Simulation summary

When Al on Hf's site next to N on O's site in monoclinic HfO2 (space group P21/c) (charge +3, spin 1/2, on the O site with 3 Hf at a mean 2.08 Å, about C1 symmetry, nucleus: Hf with 7 O at 2.02 to 2.38 Å, 3.36 Å from the atom with the most spin) is calculated with PBEsol on HSE06 geometries (remark: the isotropic part lacks core polarization), the A_iso(¹⁷⁷Hf) is 8.16 MHz and the ¹⁷⁷Hf anisotropic hyperfine parameter b (A∥ = a + 2b) is 1.01 MHz.